DFT (r2SCAN) predicts that Cs2MgI2Cl2 in I4/mmm (-0.75% uniaxial strain along [100]) has a theoretical min. direct gap of 4.079 eV.
r2SCAN+SOC gives BaSrZn2SiGa in P3m1 a volume per atom of 26 Å^3/atom.
DFT-PBEsol gives Cu3AgIn in Cm a density of states within about 0.4 eV of the Fermi energy of 0.288 states/eV per atom, a Voigt–Reuss–Hill shear modulus of 27.49 GPa, a Young's modulus E in the Hill approximation of 76.98 GPa, a frequency of the highest optical mode at Γ in the computed cell of 197.9 cm-1, a ΔE_mix vs. I4/m Ag4In and I4/m Cu4In of 44.97 meV per atom and a ν_VRH of 0.400.
r2SCAN+D3(BJ) gives GaOCl in P21/m a lowest q = 0 optical phonon frequency ν_opt (minus sign if imaginary) of 54.05 cm-1.
DFT-PBEsol predicts that RuWVTa in P4mm has a density of states within about 0.2 eV of the Fermi energy of 0.521 states/eV per atom and a mean carrier speed at the Fermi energy of 3.335 10⁵ m/s.
BEEF-vdW gives CuCd2InSe4 in Cm (+2% biaxial strain in the (010) plane) (remark: without LO-TO splitting) a highest-frequency Γ mode without LO–TO splitting of 184 cm-1.
hybrid DFT (HSE06) predicts that W2NbZrN2 in Amm2 has a volume per atom of 13 Å^3/atom.
r2SCAN+rVV10 gives CdPbSSe in P3m1 an effective mass of electrons of 0.75 mₑ.
PET-OMat-S (machine-learned potential) predicts that bcc tantalum (+2% axial strain along [001] at fixed cross-section) has a strain energy E_s of 4.886 meV per atom and a σ_uniaxial (tensile > 0) of 4.267 GPa.
PET-MAD-S 1.6 (machine-learned potential) gives ZnBeTeSe in Cc a bulk modulus B_0 of 58 GPa.
OFR2 predicts that ScSi (scandium monosilicide) in Cmcm (fixed YSi cell) has a theoretical E_g of 0.0 eV.
LDA+SOC gives FrAsN2 in Fd-3m a Voigt–Reuss–Hill shear modulus of 78.66 GPa, a Young's modulus E in the Hill approximation of 194.1 GPa, an elastic modulus C11 of 179.8 GPa, an elastic modulus C12 of 92.62 GPa, an elastic modulus C44 of 116.7 GPa and a ν_VRH of 0.234.
PBEsol on HSE06 bands with spin–orbit coupling predicts that AlBN2 in Pm has an isotropic average of the electron mobility at T = 300 K of 145.8 cm2/V·s and a mean μ_e in the strained plane at 300 K of 172.7 cm2/V·s.
SevenNet-l3i5 (machine-learned potential) predicts that WMo2CoRu in Fmm2 (remark: doubtful: the cell and its end members may not have kept one structure) has a ΔE_mix vs. I4mm WMo2Co2 and I4mm WMo2Ru2 of -12.83 meV per atom.
DFT-PBEsol gives InGa2BP4 in R3m a lowest q = 0 optical phonon frequency ν_opt (minus sign if imaginary) of 50.49 cm-1.
TM predicts that RuAu2Br6 in R-3 has a maximum atom-resolved spin moment of 0.615 μB.
HISS predicts that Ga2InAs3 in C2/m (fixed InGa2P3 cell) has a theoretical E_g of 0.8 eV.
DFT (LDA) gives AgLi4Cl5 in R3m a heat of formation of -1.7 eV per atom.
DFT (r2SCAN) predicts that Pb2Zn2S3Te in Pm has a volume per atom of 26 Å^3/atom.
hybrid DFT (HSE06) gives Sb4AlNAs4 in I-4 (+0.5% strain applied along the [110] axis) (remark: doubtful) a theoretical min. direct gap of 0.567 eV.
hybrid DFT (HSE06) predicts that KLiTl2O2 in Cm has a bulk modulus B_0 of 21 GPa.
DFT (r2SCAN) gives La2P in Pnnm a volume per atom of 34 Å^3/atom.
PET-MAD-S 1.6 (machine-learned potential) gives Ta3Mo5 in Cmmm a Voigt–Reuss–Hill shear modulus of 83.64 GPa, a Young's modulus E in the Hill approximation of 217.5 GPa, a ν_VRH of 0.300, a longitudinal wave velocity of the polycrystalline aggregate of 4.770 km s⁻¹, an aggregate shear-wave velocity V_S of 2.548 km s⁻¹ and a Debye characteristic temperature from elastic data of 333.0 K.
DFT-PBEsol predicts that HfMgNa2Te4 in P2/m has a lowest q = 0 optical phonon frequency ν_opt (minus sign if imaginary) of 32.14 cm-1.
PBEsol on HSE06 bands with spin–orbit coupling predicts that Zn3MgO4 in P-4m2 has an isotropic average of the electron mobility at T = 300 K of 248.1 cm2/V·s, a basal-plane electron mobility at 300 K of 251.3 cm2/V·s and a c-axis electron mobility at 300 K of 241.7 cm2/V·s.
DFT (LDA) gives Ni2Sn in P4/nmm a heat of formation of -0.2 eV per atom.
MACE-MPA-0+D3(BJ) (machine-learned potential) gives MgBaN12 in F222 a volume per atom of 15 Å^3/atom.
hybrid DFT (HSE06) predicts that PtTiS3Te in P3m1 (remark: doubtful: it includes the strain energy of another functional's geometry) has a heat of formation of -0.8 eV per atom.
DFT-PBEsol predicts that Sc2TiRh3 in P4/mmm has a resistivity ρ at 300 K of 25 uOhm cm.
optB88-vdW+U predicts that ZnMgCdTe3 in Cm (remark: doubtful: it includes the strain energy of another functional's geometry) has a ΔE_mix vs. Imm2 CdZn2Te3 and Imm2 CdMg2Te3 of 5.380 meV per atom.
DD-r2SCANH gives GaCuSiSe4 in I-4 a theoretical E_g of 2.8 eV.
DFT (LDA) gives BiInRb2I6 in R3 (P = 3 GPa) a theoretical E_g of 1.1 eV.